First-principles data

## ilmenite-type LiNbO$_3$ (#148), (0001) surface, 14.2 Å thick film
DFT-PBEsol results
electron affinity: 2.75 eV
experiment: LiNbO3 (R3c): electron affinity = 1.5 eV

## Cs4Au7Sn2 (R-3m), Li substituting for Au (6-fold site), 1 in 14
PET-OMat-S (machine-learned potential) results
energy of substitution: -0.01 eV

## In3Al2As5 (R3m)
DFT-PBEsol results
cell volume per atom: 26.0 Å^3/atom

## Ga$_2$AlAs$_3$ (#8), zinc substituting for gallium ($\mathrm{Zn_{Ga}}$), 1 of 10 replaced
DFT-PBE results
remark: doubtful
energy of substitution: 0.71 eV

## ZnSnSe$_2$ (#6), antimony substituting for tin ($\mathrm{Sb_{Sn}}$), 1 of 8 replaced
DFT-PBE results
total spin moment per cell: 1 μ_B
largest atomic spin magnetic moment: 0.619 μ_B

## In3P2Sb (P3m1), Si substituting for Sb, 1 in 4
DFT (LDA) results
remark: doubtful: the moment doesn't fit the electron count, so bands are partly filled on this k-mesh
total spin moment per cell: 0.636 μ_B
largest atomic spin magnetic moment: 0.134 μ_B

## Sb$_4$SeTe$_5$ (#12), free-standing 2D crystal, 1L
DFT (r2SCAN) results
calculated smallest valence-to-conduction band gap at the same k-point: 0.992 eV

## NaCl-type GdS, neutral missing sulfur atom ($\mathrm{v_{S}}$), 32-atom supercell
DFT-PBEsol results
remark: not the ground state
density of states N(E) averaged over approximately E$_F$ ± 0.4 eV: 0.971 states/eV per atom
electron spin polarization in an energy window around E$_F$: -58.46 %
largest atomic spin magnetic moment: 6.798 μ_B

## InGa2P2As (Imm2)
PBEsol+D3(BJ) results
electron band mass: 0.06 m_e

## InGaSe$_2$ (#160), free-standing 2D crystal, 1L
r²SCAN+rVV10 results
remark: doubtful: it includes the strain energy of another functional's geometry
ΔE$_f$: -0.58 eV atom⁻¹

## TiNbC$_2$ (#166), neutral missing carbon atom ($\mathrm{v_{C}}$), supercell size: 28 atoms, reference: pure elements
DFT (r2SCAN) results
remark: doubtful: it includes the strain energy of another functional's geometry
formation enthalpy: 0.52 eV

## TaNb$_4$N$_5$ (#38), carbon substituting for nitrogen ($\mathrm{C_{N}}$) (site 3 of 5), 20% C doping
DFT (r2SCAN) results
lattice parameter a: 2.871 Å
unit cell dimension b: 2.973 Å
c lattice constant: 25.70 Å
mean dopant–neighbour distance over the 6 closest atoms: 2.237 Å
relative change in volume per atom: 1.073 %

## TiMo (#65), (100) surface, 11.1 Å thick film
PBE+rVV10L results
remark: doubtful: it includes the strain energy of another functional's geometry
surface energy: 2.75 J/m²

## Al$_2$GaAs$_3$ (#119), (100) surface, 4.0 Å thick film
PET-MAD-S 1.6 (machine-learned potential) results
surface energy: 0.64 J/m²

## W$_2$MoSi$_4$Ge$_2$ (#5), (001) surface, 20.1 Å thick film
DFT-PBE results
average nearest-neighbor distance ⟨d$_{NN}$⟩: 2.541 Å
separation of the film's two opposite outermost atomic planes: 18.35 Å
shortest interatomic contact: 2.425 Å

## SiC (#156)
DFT-PBE results
lattice parameter a: 3.099 Å
c lattice constant: 7.869 Å
volumetric mass density: 3.052 g/cm³
average nearest-neighbor distance ⟨d$_{NN}$⟩: 1.807 Å
shortest interatomic contact: 1.620 Å
experiment: SiC (α (2H), P63mc): density = 3.18 g/cm³ (single crystal, whiskers)